Calculations on a surface Ru atom (bonded to 3 H and 9 Ru, and to Al of the adsorbate; 0.1 Å above the adsorbate-free surface's top heavy atom; one of 2 alike) beside intact adsorbed AlHMe2 on Ru(0001), with a full layer of H in fcc hollows (coverage 0.99 per nm²) with PBEsol ΔSCF on r2SCAN+rVV10 geometries (remark: its lab check passed, but had no case like this; a bond of the surface opens) yield a Ru 3d5/2 BE (vs. E_F, one-point calibration to experiment) of 279.76 eV and a Ru 3d5/2 binding energy shift relative to the substrate peak of -0.24 eV.